compound & space group & system & theory & remark & result \\
\hline
bare tungsten(110) & - & Hf(NO3)4 adsorbed on a full inhibitor layer of (dimethylamino)trimethylsilane (bound by SiMe3(NMe2) → SiC5H14N* + ½ H2; 2.0 per nm²), 1.48 nm² of surface per supercell & r²SCAN+rVV10 & not checked against measurements; the adsorbed precursor is ionized, so this holds only at about one per cell & energy change on adsorption of the intact molecule (negative if bound) -1.11 eV \\
abstraction ReF$_6$(g) + SiH$_3$(g) → ReF$_5$(g) + SiH$_3$F(g) & - & - & collision theory for hard spheres 5 Å across & not checked against measurements; no saddle was found, and the real rate may be far lower & log10 of an upper limit on the rate constant (cm³ molecule⁻¹ s⁻¹) at 100 °C in the high-pressure limit -9.4; log10 of an upper limit on the rate constant (cm³ molecule⁻¹ s⁻¹) at 200 °C in the high-pressure limit -9.3; log10 of an upper limit on the rate constant (cm³ molecule⁻¹ s⁻¹) at 300 °C in the high-pressure limit -9.3; log10 of an upper limit on the rate constant (cm³ molecule⁻¹ s⁻¹) at 400 °C in the high-pressure limit -9.3 \\
electron-impact ion-pair formation from gas-phase GeCl$_2$Br$_2$ giving GeCl$_2$Br⁺ and Br⁻ & - & - & r²SCAN-D4//ωB97X-D3(BJ) & not checked against measurements & thermochemical reaction threshold ΔE(0 K) 8.20 eV \\
ruthenium aluminide & Pm$\bar{3}$m & freestanding (110) thin film (t = 1.05 nm), at 300 K, for charge transport in the [001] direction in a slab of 5 atomic planes & PBEsol on rescaled r²SCAN geometries & not checked against measurements; functionals differ widely on its moments & ballistic conductance per unit width 15.9 G₀/nm; ballistic Landauer conductance per cross-sectional area G/A 1.17 ×10¹⁵ S/m²; ballistic G/A as a fraction of the bulk value 0.915; conductivity ratio σ/σ$_{bulk}$ assuming equal, constant relaxation times 0.671 \\
am-SiO$_2$ with a surface OH concentration of 4.1 per nm² & - & Si atom (in C4H12NSi; bonded to N and 2 C, and to O of the surface) of the adsorbed product of the step O-H* + SiMe2(NMe2)2 → O-SiMe2(NMe2)* + HNMe2, at a coverage of 0.69/nm² & HSE06 ΔSCF on r²SCAN+rVV10 geometries & its lab check passed, but had no case like this; one small patch, and a learned potential made the glass; the surface is metastable, as it has a lower form; the product may have lower forms & Si 2p3/2 core ionization energy (relative to the vacuum level of the surface with no adsorbate, calibrated using one experimental peak) 107.18 eV; ΔE$_B$(Si 2p3/2) relative to the substrate line -1.73 eV \\
tungsten disilicide & I4/mmm & freestanding (110) thin film (t = 0.68 nm), 3 atomic planes, ordered array of 5.6 O adatoms per nm² on the upper surface, at 300 K, current flow in the [1$\bar{1}$$\bar{1}$] direction & PBEsol + non-self-consistent spin-orbit coupling on rescaled r²SCAN geometries & not checked against measurements & ballistic conductance per unit width at E − E$_F$ = -0.2 eV 6.26 G₀/nm; ballistic conductance per unit width at E − E$_F$ = -0.1 eV 6.46 G₀/nm; ballistic conductance per unit width at E − E$_F$ = +0.1 eV 4.27 G₀/nm; ballistic conductance per unit width at E − E$_F$ = +0.2 eV 3.66 G₀/nm \\
CaPt$_5$ & P6/mmm & - & hybrid DFT (HSE06) & not checked against measurements & resistivity–mean free path product for transport along a, constant-λ approximation 14.1 ×10⁻¹⁶ Ω m²; ρ₀λ product along c (constant mean free path approximation) 8.25 ×10⁻¹⁶ Ω m²; product of bulk resistivity and electron mean free path, averaged over current directions, with constant mean free path 11.4 ×10⁻¹⁶ Ω m² \\
SnO2 (P42/mnm) with W on 2.08% of the Sn sites (5.7×10²⁰ cm⁻³) & - & periodic array of neutral dopants, at the undoped r2SCAN lattice, no spin-orbit coupling & DFT (r2SCAN) & not checked against measurements & mean energy of the minority-spin W d level in the conduction band (above the valence band edge) 3.51 eV; bottom of the minority-spin W d level in the conduction band (above the valence band edge) 3.21 eV; top of the minority-spin W d level in the conduction band (above the valence band edge) 3.83 eV; electron filling of the minority-spin tungsten d level within the conduction band 0.0 %; share on W of the minority-spin W d level in the conduction band 60 % \\
bare amorphous InGaZnO4 & - & surface In atom (bonded to 3 O; 1.3 Å below the adsorbate-free surface's top heavy atom) beside reacted Si2H6 (split into H3OSi (with O from the slab, with no bond to the surface) and SiH3 (on O)), coverage 0.86 per nm² & r²SCAN+rVV10 & one small patch, and a learned potential made the glass; other products may be lower & shortest In–O bond length 2.02 Å; maximum In–O bond length 2.28 Å \\
the reaction CH3NH* → CH2NH* + H* on N/Ti-terminated TiN(100) & - & - & RPBE//rev-vdW-DF2 & - & activation barrier relative to the adsorbed reactant 1.13 eV \\
CHCHCCH dissociation into C$_2$H$_2$ and CHC on the Si-terminated (011) surface of IrSi (lattice axes b < a < c) & - & - & optB88-vdW//rev-vdW-DF2 & not checked against measurements & reaction energy with each species adsorbed separately 1.00 eV \\
H/Si(100)-(2×1) at 1 ML coverage (one H on each dimerized Si) & - & band of the bend of SiH bonded to three Si (4 modes per cell) at the reacting site after the step Si-H* + Si(nPr)Cl3 → Si-Si(nPr)Cl2* + HCl, computational cell 1.2 nm² in area & rev-vdW-DF2 & not checked against measurements; the product may have lower forms & I$_{IR}$ per cell (E ⊥ surface) 0.2 km/mol \\
H$_3$PO$_4$-induced Hf–O bond scission in Hf(OH)$_3$-OSi(OH)$_3$ (a cluster representing hafnium silicate) in water & - & 1 M etchant, 3 more waters treated explicitly, bond from the metal to the incoming group forms first & r²SCAN-D4/SMD//B3LYP-D4 & this method missed its lab check; the metal has fewer neighbors than in many solids, so may react far more easily than its film; the metal may hold too few waters; ωB97M-V's barriers on metals are below measured ones; forms with a further bridge, which can be much lower, were left out & activation free energy at 25 °C (largest rise from the reactants or any earlier minimum, on or off the pathway) 54.5 kJ/mol; log10 of the pseudo-first-order Eyring rate constant per bond in s⁻¹ at 25 °C and 1 mol/L etchant 3.2 \\
F on O's site in amorphous In-Ga-Zn oxide (In:Ga:Zn = 1:3:2) & - & at an O site originally bonded to Ga at 1.89 Å, Zn at 1.99 Å, Zn at 1.99 Å, Zn at 2.00 Å, Fermi level at the conduction band minimum, against ½F2 and ½O2 & HISS & a learned potential made the glass; not checked against measurements; one site in one model; the ion has left its site, so it's more like an interstitial near a neutral vacancy; includes a lasting rearrangement of the glass & formation energy in charge state -1 0.56 eV \\
monoclinic HfO2 & P21/c & Li on Hf's site, net spin 0 μB at charge -1 and 1 μB at charge -2, in a metastable form at charge -2 & HISS + one-dimensional multiphonon theory with HSE06 coupling & one charge is never the lowest (negative U); one vibration describes it poorly; from an extrapolated curve; such values missed their lab check badly, and real capture can be far faster & σ$_n$(T = 300 K) for direct multiphonon capture of an electron at a defect of charge -1 1.1e-18 cm² \\
the gas-phase dissociation Mo(CO)5(PMe3)⁻ → Mo(CO)4(PMe3)⁻ + CO & - & - & ωB97M-V//ωB97X-D3(BJ) & not checked against measurements; more diffuse functions might bind the anion more; the ion is at best metastable; a dipole-bound anion wouldn't show in this basis & dissociation energy D_0 0.27 eV \\